DFT results

With DFT-PBEsol, we obtain for SrMgInZn intermetallic (R3m, #160) a lowest zone-center optical phonon frequency (negative if imaginary) of 79.51 cm⁻¹.

With DFT-PBEsol, we obtain for Al1 Ba2 Br1 O3 (P4/nmm, #129) a lowest zone-center optical phonon frequency (negative if imaginary) of 32.82 cm⁻¹, an average electronic part of the relative permittivity of 4.044, a polarization-averaged long-wavelength refractive index of 2.011 and a double refraction (n_e − n_o) of -0.019.

Calculations on Sc3Te2Se (P-3m1) (-1.5% uniaxial strain along [0001]) with MACE-MPA-0 (machine-learned potential) yield a lowest zone-center optical phonon frequency (negative if imaginary) of 82.27 cm⁻¹.

Calculations on Ga2TaNbO8 (gallium tantalum niobium oxide) (P2, #3) with DFT-r2SCAN yield a lowest zone-center optical phonon frequency (negative if imaginary) of 127.5 cm⁻¹, an average electronic part of the relative permittivity of 4.822 and a polarization-averaged long-wavelength refractive index of 2.196.